| crystal | space group | system | method | remark | result |
|---|---|---|---|---|---|
| hafnium zirconium oxide (HfZrO$_{4}$) | No. 7 | C$_\text{O}$–W$_\text{Hf}$ pair, polar orthorhombic phase, Hf and Zr in alternate (001) planes, charge +1, spin 1/2, on the O site with 2 Hf and 1 Zr at a mean 2.11 Å, about C1 symmetry, nucleus: O with 1 W at 2.01 Å and 2 Zr at 2.10 to 2.22 Å, 2.78 Å from the atom with the most spin | r²SCAN on HSE06 geometries | this charge is never the stable one | ¹⁷O C$_{Q}$ -3.45 MHz; ∫(ρ↑ − ρ↓) dV over the atom's Voronoi cell 0.037 electrons |
| baddeleyite-type HfO$_{2}$ | - | In$_\text{Hf}$–Y$_\text{Hf}$ pair, charge -1, spin 1/2, about C1 symmetry, nucleus: O with 4 Hf at 2.14 to 2.26 Å, 2.69 Å from the atom with the most spin | r²SCAN on HSE06 geometries | this charge is never the stable one | ¹⁷O C$_{Q}$ 0.71 MHz; ∫(ρ↑ − ρ↓) dV over the atom's Voronoi cell 0.030 electrons |
| α-Al2O3 | R-3c | Ge on Al's site next to Zr on Al's site, charge -1, spin 1/2, about C3 symmetry, nucleus: O with 4 Al at 1.81 to 2.02 Å, 4.2 Å from the atom with the most spin, mean of 3 alike | PBEsol on HSE06 geometries | the sign means little, as η is near 1 | ¹⁷O C$_{Q}$ 2.01 MHz |